Simulation summary

Calculations on the In<sub>Ga</sub>–V<sub>Ga</sub> complex in beta-Ga<sub>2</sub>O<sub>3</sub> (space group C2/m) (q = -2, S = 1/2, at the Ga site with 4 O neighbors (avg. 1.84 Å) and the Ga site with 6 O neighbors (avg. 2.00 Å), approximately Cs symmetry) with HSE06 yield a net spin magnetization summed over all Ga sites of -0.02 electrons, a net spin magnetization summed over all In sites of 0.00 electrons and a net spin magnetization summed over all O sites of 1.02 electrons. With DD-PBE0 on HSE06 geometries, we obtain for Ga on In's site next to Mo on In's site in bixbyite In2O3 (space group Ia-3) (charge +2, spin 1/2, on the In site with 6 O at a mean 2.19 Å and the In site with 6 O at a mean 2.19 Å, about C1 symmetry) a net spin magnetization summed over all Ga sites of 0.00 electrons, a net spin magnetization summed over all In sites of 0.03 electrons, a net spin magnetization summed over all Mo sites of 0.82 electrons and a net spin magnetization summed over all O sites of 0.15 electrons. Calculations on the Mg<sub>Ga</sub>–Mn<sub>Ga</sub> complex in hexagonal GaN (0 charge state, S = 3/2, symmetry close to Cs) with HSE06 yield a net spin magnetization summed over all Ga sites of 0.10 electrons, a net spin magnetization summed over all Mg sites of 0.00 electrons, a net spin magnetization summed over all Mn sites of 3.08 electrons and a net spin magnetization summed over all N sites of -0.18 electrons. Calculations on Ga<sub>Ge</sub> in rutile GeO<sub>2</sub> (0 charge state, S = 1/2, symmetry close to Cs) with r2SCAN on HSE06 geometries yield a net spin magnetization summed over all Ga sites of -0.01 electrons, a net spin magnetization summed over all Ge sites of -0.04 electrons and a net spin magnetization summed over all O sites of 1.04 electrons.